Simulation summary

Q: What does r2SCAN+rVV10 give for wurtzite-type GaN(11−20) with a Ga(010) overlayer (remark: this method failed its lab check)?
A: The interface separation energy is 1.87 J/m2 and the metal–substrate work of adhesion W_a (not exceeding 2σ_metal) is 1.87 J/m2.

Task: estimate the DFT-r2SCAN result for amorphous Si0.5Sm0.5O1.27N0.32 on Si3Ge (remark: a learned potential made the glass; this method failed its lab check).
Answer: density of the dielectric 5.088 g/cm³ and ε_inf (insulator) 3.436